Ni3AuSn2Sb (Cm, No. 8) by TM -> DOS within ~0.2 eV of EF 0.471 states/eV per atom
TaCo4Cu (F-43m, No. 216), +1.5% isotropic strain within the (001) plane by BEEF-vdW -> DOS within ~0.2 eV of EF 1.295 states/eV per atom, spin polarisation in the vicinity of the Fermi level -54.24 %, highest spin magnetic moment among all atomic sites 0.832 Bohr magnetons
Hf3Pd2Al3 (P-62m) by HSE03 -> DOS within ~0.2 eV of EF 0.469 states/eV per atom
Fe3Co (Immm, No. 71), +1.5% isotropic strain within the (010) plane by GGA-PBEsol -> DOS within ~0.2 eV of EF 0.512 states/eV per atom, mean Fermi velocity ⟨vF⟩ 4.451 10⁵ m/s, spin polarisation in the vicinity of the Fermi level -15.41 %, highest spin magnetic moment among all atomic sites 2.653 Bohr magnetons, energy difference ΔE with respect to the unstrained lattice 5.965 meV per atom, ⟨σ∥⟩ (tension positive) 5.558 GPa